tetragonal BaMgGeSe4 (space group No. 125) was studied in r²SCAN, where its volume equals 31 Å³/atom.
tetragonal Y3Ni2O6 (space group No. 139) was studied in MACE-MPA-0 (machine-learned potential), where its lowest optical phonon at the zone centre (negative if imaginary) equals 46.12 cm⁻¹.
Hf3PbO8 (space group Immm) (-2% biaxial strain in the (001) plane) was studied in rev-vdW-DF2, where its volume equals 12 Å³/atom.
Within PBEsol, tetragonal FeTaO4 (space group No. 119) is found to have a volume of 12 Å³/atom.
D019 Mn3Ge ((0001) in-plane biaxial strain of +1.6%) was studied in PBEsol, where its lowest optical phonon at the zone centre (negative if imaginary) equals 122.5 cm⁻¹.
Within PBEsol+D3(BJ), tetragonal MgLa2SiO6 (space group No. 87) ((001) in-plane biaxial strain of +2.4%) is found to have an energy relative to the unstrained cell of 14.74 meV/atom and a mean in-plane stress, positive in tension of 8.733 GPa.
Within r²SCAN, tetragonal Lu2WMo (space group No. 99) is found to have a density of 12.21 g/cm³, a mean distance to the nearest neighbour of 2.836 Å, a lattice constant a of 3.273 Å, a lattice constant c of 7.996 Å and a mean distance from the Lu site to its 13 nearest neighbours of 3.308 Å.
Within LDA, 1T-HfSe2 (space group No. 164) (-0.8% [11-20] uniaxial strain) is found to have a volume of 23 Å³/atom.
Within PBEsol, hexagonal Hf4InGaO2 (space group No. 187) is found to have a lowest optical phonon at the zone centre (negative if imaginary) of 51.05 cm⁻¹.
rhombohedral Li3MoSe3F3 (space group No. 146) was studied in optB88-vdW, where its volume equals 17 Å³/atom.
monoclinic Re3S2SeTe3 (space group No. 8) (at a pressure of 6 GPa) was studied in HSE06+D3(BJ), where its calculated band gap equals 0.0 eV.
B2 CoGa (space group No. 221) (-1% [001] uniaxial strain) was studied in SG4, where its energy relative to the unstrained cell equals 0.546 meV/atom and its uniaxial stress, positive in tension equals -1.355 GPa.
Within LDA, tetragonal Nb2Se (space group No. 129) is found to have a density of states within about 0.2 eV of the Fermi level of 0.635 states/eV per atom.
Within AK13, tetragonal Rb2MgI4 (space group No. 139) is found to have a mean electronic relative permittivity of 2.750, a long-wavelength refractive index (mean over directions) of 1.658 and a birefringence (extraordinary less ordinary index) of -0.017.
Within optB86b-vdW, cubic MoCo3 (space group No. 221) is found to have a magnetic moment of 0.1 μB/atom.
Within LDA, YFBr2 (space group P63/mmc) (remark: without LO-TO splitting) is found to have a highest zone-center phonon of 380 cm-1.